Calculated properties

Calculations on (100) cleavage of VC in Fm-3m (vanadium and carbon in the top layer of each fracture surface, split between planes spaced 2.07 Å apart) with r2SCAN yield a rigid separation energy (at a rigid opening of 0.15 Å) of 0.207 J/m², a rigid separation energy (at a rigid opening of 0.3 Å) of 0.638 J/m², a rigid separation energy (at a rigid opening of 0.36 Å) of 0.829 J/m², a rigid separation energy (at a rigid opening of 0.45 Å) of 1.116 J/m², a rigid separation energy (at a rigid opening of 0.6 Å) of 1.561 J/m² and a rigid separation energy (at a rigid opening of 0.8 Å) of 2.053 J/m².

With optB88-vdW//rev-vdW-DF2, we obtain for H2O* → OH* + H* on Mo(110), 1.1 C6H5CH3 per nm² precoverage (A = 1.75 nm²) (remark: the same calculation in rev-vdW-DF2 missed its lab check on clean surfaces' barriers; the clean surface's cell may differ in width) an energy of the transition state less that on the clean surface, both relative to the gas of 0.06 eV.

Calculations on gaseous Sc(NHMe)3⁻ (doublet, anion of: tris(methylamido)scandium) with ωB97X-D3(BJ) (remark: the ion is at best metastable) yield a Sc-N distance (center to ligand) of 2.040 Å, a smallest N-Sc-N angle of 108 degrees and a largest N-Sc-N angle of 112 degrees.

With optB88-vdW//rev-vdW-DF2, we obtain for Al(EtCp)(CH3)2 adsorbed on Al/Ru-terminated RuAl(110) (remark: the same calculation in rev-vdW-DF2 missed its lab check; an adsorbate's ring lies on the surface, and has nearly left its metal) an adsorption energy (negative if bound) of -2.91 eV and a formation energy (against Al(s), CH4(g) and H2(g)) of 5.08 eV.

Calculations on an extra C atom in amorphous Ti35Si22N43 (in one cell, at the highest saddle of the easiest endless path, with nearby atoms Si 1.87, Ti 1.97, Ti 1.98 Å away, without zero-point energy) with PBEsol on rescaled r2SCAN geometries (remark: not checked against measurements; a site's energy may be too low, if the glass itself settled; a cell of the glass isn't fully settled; the settled glass's own saddles weren't calculated, which makes the barrier unsure; a most stable site has a host atom moved to another place, and a lower one may have been missed; for H in metallic glasses such barriers are mostly above the measured ones; a learned potential made the glass) yield an activation energy of diffusion of 1.75 eV.

With rev-vdW-DF2 on r2SCAN+rVV10 geometries, we obtain for the reaction Si-O + H2S → Si-SH + H-O of one molecule with one Si-O bond in La2Si2O7 in the amorphous state (single site chosen for a low-energy product: bond length 1.58 Å, Si under attack bound to 4 O, departing O bound to 1 Si and 2 La with angles of 103° and 147° to that bond) (remark: the same calculation in r2SCAN+rVV10 missed its lab check on reaction energies; a learned potential made the glass; other bonds change too; the search is unsure in glasses with a metal; the molecule falls apart with no barrier; the attacked bond doesn't fully break) a reaction energy (from the free gas and the empty glass, negative if favourable) of 0.63 eV.

Calculations on N_O close to the interface of the a-SiO2/a-InGaZnO4 heterostructure, model no. 2 (1.5 Å into the a-InGaZnO4 from interface 1) with TASK (remark: one site in one model; a metastable level in HSE06; the defect moves or rebonds away from this site; includes a wider rearrangement of the stack; an unsure charge correction; the same calculation in HSE06 missed its lab check) yield a transition level above valence band of amorphous InGaZnO4 (+5/+4) of 1.20 eV.

With LDA, we obtain for a rutile cell of 16 TiO2 formula units with substitution of 1 Sb for Ti and 1 N for O (lowest-energy supercell configuration found, free of stress, orthorhombic Fmm2, undistorted rutile cell axes a ≤ b, single domain at 0 K, clamped cell) (remark: the same calculation in r2SCAN+rVV10 missed its lab check; functionals disagree on whether it's polar; the cell is polar, so this may be a frozen ferroelectric's response; undoped rutile TiO2 comes out much too soft) a mean static permittivity of 249, a static permittivity along a of 156, a static permittivity along b of 156 and a static permittivity along c of 435.

Calculations on an O atom (bonded to 1 Si at 1.61 Å and 1 Hf at 2.15 Å with an angle of 125°; 6.3 Å from the defect's centre; 0.7 Å into the amorphous SiO2 from the interface) at interstitial H (charge -1; 0.4 Å into the amorphous SiO2 from the interface) in a stack of orthorhombic Hf0.5Zr0.5O2(100) on amorphous SiO2 with r2SCAN ΔSCF on HSE06 geometries (remark: atoms' shifts narrowly missed their lab check; one small model of the interface; the alloy is an ordered stand-in; includes this model's interface dipole) yield a core-level O 1s binding-energy shift (relative to the mean line inside the orthorhombic Hf0.5Zr0.5O2 without the defect) of -0.44 eV.

With transition-state theory with Eckart tunneling on r2SCAN-D4//ωB97X-D3(BJ), we obtain for the gas-phase protolysis Al(CH3CH(CH3)O)(CH3)2 + PH3 → Al(CH3CH(CH3)O)(CH3)(PH2) + CH4 (remark: the same calculation in ωB97M-V missed its lab check on rates) a log10 of the rate constant in cm³ molecule⁻¹ s⁻¹ (100 °C, high-pressure limit) of -25.1, a log10 of the rate constant in cm³ molecule⁻¹ s⁻¹ (200 °C, high-pressure limit) of -22.9, a log10 of the rate constant in cm³ molecule⁻¹ s⁻¹ (300 °C, high-pressure limit) of -21.4 and a log10 of the rate constant in cm³ molecule⁻¹ s⁻¹ (400 °C, high-pressure limit) of -20.3.

Calculations on diffusion of the pair of substitutional S and a vacancy on Si sites along the (112)[1-10] symmetric tilt grain boundary in C11b WSi2 with PBEsol (remark: not checked against measurements) yield a migration barrier (along [1-10]) of 2.46 eV, a migration barrier (along [11-1]) of 3.31 eV, a migration barrier in the easiest direction minus the bulk's of 1.24 eV and a migration barrier in the easiest direction minus the bulk's, plus the segregation energy of -1.15 eV.

With PBEsol ΔSCF on r2SCAN+rVV10 geometries, we obtain for an F atom (bonded to Mo, and to Hf of the surface; one of 2 alike) of intact adsorbed MoF6 on aminated monoclinic HfO2(001), with 3.8 bridging NH2 and 3.8 bridging OH per nm² (coverage 0.95 per nm²) (remark: not checked against measurements; the surface is metastable, as it has a lower form; at best metastable, as a reacted form is lower) a core-level F 1s binding-energy shift (relative to F bonded to Mo in gaseous MoF6) of -3.84 eV.

With RPBE//rev-vdW-DF2, we obtain for Ni(CH3C(O)CHC(CH2)O) on the Al-terminated Ni2Al3(10-11) surface (remark: the same calculation in rev-vdW-DF2 missed its lab check) a formation energy (against Ni(s), CH4(g), H2O(g) and H2(g)) of 4.70 eV.

Calculations on Sc at the Si position neighboring Cl at the C position in 4H-SiC (4H polytype, charge +1, spin 1/2, on the quasi-cubic site of C and the quasi-cubic site of Si, about Cs symmetry, nucleus: C with 4 Si at 1.87 to 1.89 Å, 4.37 Å from the atom with the most spin, mean of 2 alike) with DD-PBE0 on HSE06 geometries yield an isotropic ¹³C hyperfine coupling a of 36.6 MHz, an axial ¹³C hyperfine coupling b (A∥ = a + 2b) of 1.20 MHz and a net spin on the atom (in its Voronoi cell) of 0.016 electrons.

With r2SCAN, we obtain for an O atom (bonded to 1 In and 2 Ga at 1.88 to 2.09 Å) in indium gallium oxide (amorphous, 1 In per 1 Ga) (melt-quench model no. 5, without defects) (remark: such values missed their lab check; a learned potential made the glass) a quadrupole coupling C_Q of ¹⁷O of 4.60 MHz and a field-gradient asymmetry η of 0.09.

With r2SCAN, we obtain for ZrO2 in P4_2/nmc (tetragonal phase, pulled along [100] with every other stress component zero) a distance between the Zr-O neighbours that the load stretches most (at 0% tensile strain) of 2.399 Å and a distance between the Zr-O neighbours that the load stretches most (at 1% tensile strain) of 2.415 Å.

Calculations on randomly distributed substitutional Ru on Ti sites in TiSi2 in Fddd (11.9 defects per 100 lattice sites, i.e. 36% of the Ti sublattice) with PBEsol yield a density of 5.12 g/cm³ and a volume change from the perfect crystal with as many sites (uncertain by 0.5 points or more) of -3.5 %.

Calculations on an O dangling bond (backed by two Al) (charge -1; 1.3 Å into the amorphous Al2O3 from the interface; nearest its centre are O at 0.0 Å, Al at 1.7 Å and Al at 1.7 Å) in a stack of Al2O3 (amorphous) on WSe2 (monolayer) with PBEsol on HSE06+D3(BJ) geometries (remark: atoms' shifts narrowly missed their lab check; one small model of the interface) yield an initial-state O 1s binding-energy shift caused by the defect (one atom 2.9 Å from the defect's centre) of -0.34 eV, an initial-state O 1s binding-energy shift caused by the defect (one atom 3.0 Å from the defect's centre) of -0.56 eV, an initial-state Al 2p binding-energy shift caused by the defect (one atom 3.1 Å from the defect's centre) of -0.04 eV, an initial-state Se 3d binding-energy shift caused by the defect (one atom 3.2 Å from the defect's centre) of -0.23 eV, an initial-state O 1s binding-energy shift caused by the defect (one atom 3.3 Å from the defect's centre) of -0.44 eV and an initial-state Se 3d binding-energy shift caused by the defect (one atom 3.4 Å from the defect's centre) of -0.25 eV.

With r2SCAN, we obtain for a periodically ordered alloy containing 1 Nb_Ti per 8 Ti lattice sites in TiN in Fm-3m (neutral Ti7NbN8 cell of symmetry Fm-3m, in tension along [100], other stresses relaxed) a volume change (at 1% tensile strain) of 0.6 %, a volume change (at 2.5% tensile strain) of 1.6 %, a volume change (at 5% tensile strain) of 3.3 %, a volume change (at 7.5% tensile strain) of 5.0 %, a volume change (at 10% tensile strain) of 6.8 % and a volume change (at 12.5% tensile strain) of 8.5 %.

Calculations on an In atom (bonded to 6 O; 2.03 Å from the defect) at an O vacancy (charge +2; the missing O was bonded to 2 In and 1 Ga; nearest metals In at 2.0 Å, In at 2.3 Å, Ga at 2.5 Å, In at 3.1 Å and In at 3.4 Å) in amorphous In-Ga-Zn-O (In:Ga:Zn = 2:1:1) with HSE06 on r2SCAN geometries (remark: such values missed their lab check, which had only other elements; a learned potential made the glass; includes a lasting rearrangement of the glass) yield a quadrupole coupling C_Q of ¹¹⁵In of 304 MHz.

Calculations on Gd at the Al position in Al2MgO4 spinel in Fd-3m with DD-RSH-CAM (remark: a further charge may be stable) yield a highest stable charge of 1 e.

Calculations on an Ti atom inserted into amorphous SiO2 (for q = 0, averaged over cells with only the lowest-energy site of each counted) with r2SCAN+rVV10 on r2SCAN geometries (remark: not checked against measurements; a learned potential made the glass) yield a solution energy (against bulk Ti) of 1.34 eV and a solution energy (against a free Ti atom) of -3.53 eV.

With RPBE//rev-vdW-DF2, we obtain for the reaction 5 TiCpCl3(g) + 31/4 Si3H8(g) → Ti5Si3(s) + 5 cyclo[CH(SiH3)CHCHCHCH](g) + 15/2 SiCl2(g) + 8 H2(g) + 31/4 SiH4(g) (remark: this method missed its lab check, putting depositions too far uphill) an electronic reaction energy of 14.67 eV, a reaction free energy with each gas at 1 bar (200 °C) of 4.98 eV, a reaction free energy with each gas at 1 bar (300 °C) of 3.19 eV and a reaction free energy with each gas at 1 bar (400 °C) of 1.43 eV.

With r2SCAN, we obtain for Ni at the Al position in alpha-Al2O3 (overall spin moment 0 μB when the defect charge is +1, 1 μB when it is 0) (remark: such barriers missed their lab check, and real ones can be far lower) a classical capture barrier from the configuration-coordinate curves (hole capture at charge 0) of 0.02 eV and a Marcus capture barrier (hole capture at charge 0) of 0.01 eV.